Calculated properties

Calculations on interstitial carbon in cubic Mo3Si (Pm-3n, #223) (p(CH4) = p(H2) = 1 bar, assuming no compound formation) with PBEsol on rescaled r2SCAN geometries (remark: not checked against measurements) yield a log10 of the carbon solubility (atoms per host atom) at 100 °C of -54.7, a log10 of the carbon solubility (atoms per host atom) at 400 °C of -27.6 and a log10 of the carbon solubility (atoms per host atom) at 800 °C of -14.9. With RPBE on rescaled r2SCAN geometries, we obtain for interstitial C in TaB2 (P6/mmm) (under 1 bar each of CH4 and H2, if no compound forms) (remark: not checked against measurements; the real crystal is probably full of vacancies, unlike this ideal one) a log10 of the carbon solubility (atoms per host atom) at 100 °C of -81.3, a log10 of the carbon solubility (atoms per host atom) at 400 °C of -42.8 and a log10 of the carbon solubility (atoms per host atom) at 800 °C of -24.6.